DFT results

- zinc blende AsGa [F-43m], interstitial N (N_i), total spin moment of 0 μB in the +1 charge state and 1 μB in the 0 charge state, with a metastable structure in the +1 charge state: HSE06 (remark: such values missed their lab check) energy released on relaxing charge state +1 from the equilibrium geometry of charge state 0 to its own 0.09 eV, Huang–Rhys factor S for relaxation in charge state +1 from the geometry of charge state 0 4.2, effective phonon energy ħΩ in charge state +1, along the +1/0 configuration coordinate 20 meV, energy released on relaxing charge state 0 from the equilibrium geometry of charge state +1 to its own 0.11 eV, Huang–Rhys factor S for relaxation in charge state 0 from the geometry of charge state +1 4.5, effective phonon energy ħΩ in charge state 0, along the +1/0 configuration coordinate 23 meV
- N2H4 adsorbate on Rh(111) predosed with 1.3 hfac per square nanometre, 1.57 nm² cell, hfac: hexafluoroacetylacetonate: RPBE//rev-vdW-DF2 (remark: the same calculation in rev-vdW-DF2 missed its lab check on clean surfaces) adsorption energy, with more negative values meaning stronger binding -1.10 eV
- Mo(110)-(2×1)-O, 0.5 ML O in threefold hollow sites, one impact of a neutral 25 eV Xe atom, incident along the normal, on a line that passes 0.97 Å from Mo 0.1 Å below the top and 1.70 Å from Mo at the top, slab at 0 K: RPBE molecular dynamics (remark: not checked against measurements; one trajectory, not a mean) reflected Xe kinetic energy 2.63 eV, fraction of incident energy retained by the reflected Xe 10.5 %
- a single Cr adatom at a B step (with a triangular microfacet) of Au(111): transition-state theory on PBEsol with r2SCAN+rVV10's prefactor (remark: the same calculation in r2SCAN+rVV10 missed its lab check on barriers; only a scale, as the barrier is under 3 kT) terrace diffusion hop rate per path at 25 °C 1.5e+11 s⁻¹, terrace diffusion hop rate per path at 100 °C 2.6e+11 s⁻¹, terrace diffusion hop rate per path at 250 °C 4.7e+11 s⁻¹, terrace diffusion hop rate per path at 400 °C 6.6e+11 s⁻¹